{"formula": "short-circuited TiN(111)/Pca2_1-Hf0.5Zr0.5O2(001)/TiN(111) heterostructure with each electrode terminated by its N plane", "case": "8 cation planes thick, ordered alloy, rock-salt TiN strained to fit the film, abrupt single-domain model, polarization counted from cubic fluorite, with 1/2 O added for each outermost cation at its top interface, at the top electrode", "xc": "RPBE on r2SCAN+rVV10 geometries", "remark": "the same calculation in r2SCAN+rVV10 missed its lab check; an electrode reconstructed; includes any change in the interface's bonding", "change in electron Schottky barrier height on polarization reversal (P away from minus toward the electrode) [eV]": 0.45}
{"formula": "SiO2 (amorphous, surface OH: 4.1 nm⁻²)", "case": "band of the antisymmetric C-H stretch of CH3 bonded to C (2 modes per cell) at the reacting site after the step O-H* + O-Si(nPr)Cl2* → (O)2Si(nPr)Cl* + HCl (earlier: Si(nPr)Cl3 binds at O-H and loses Cl as HCl), lateral cell size 1.5 nm²", "xc": "GGA-PBEsol", "remark": "such values missed their lab check in r2SCAN+rVV10; one small patch, and a learned potential made the glass; the product may have lower forms", "intensity-weighted ⟨ν̃_harm⟩ [1/cm]": 3029}
{"formula": "CuAu-I ordered GaInAs2", "case": "Be_Ga–H_i complex, In and Ga in alternate (001) planes (the real alloy is mostly random), charge 0, Cs symmetry, local vibrational mode: the 3rd highest of 6", "xc": "r²SCAN", "remark": "the cell may be too small; less sure, as it changed much with one k-point", "H→D isotope shift of the defect's harmonic vibrational frequency [1/cm]": -2.9, "harmonic H/D frequency ratio with the defect's H replaced by D": 1.006}
{"formula": "amorphous In-Ga mixed oxide with a molar In-to-Ga ratio of 1:5", "case": "O atom (of a hydroxyl; neighbours Ga at 1.96 Å (which has 5 O), In at 2.15 Å (6 O); H at 0.995 Å; 1.0 Å from the defect) at interstitial H (charge +1; as a hydroxyl; nearest metals Ga at 2.4 Å, Ga at 2.5 Å, In at 2.5 Å, Ga at 2.8 Å and Ga at 2.9 Å), 1 eV broadening, energies calibrated against the measured ZnO peak", "xc": "LAK with a full core hole on r2SCAN geometries", "remark": "such values missed their lab check; a learned potential made the glass", "O K-edge absorption threshold (taken at a cross-section of 0.25 Mb) [eV]": 533.94, "normalized first moment of the O K-edge XAS spectrum over 528–548 eV [eV]": 539.77, "O K-edge XAS peak position (1st of 4 peaks) [eV]": 535.3, "energy of the 2nd of 4 maxima in the oxygen K-edge X-ray absorption spectrum [eV]": 538.6, "O K-edge absorption peak energy (3rd of 4 peaks) [eV]": 540.5, "oxygen K-edge absorption peak energy (4th of 4 peaks) [eV]": 543.9}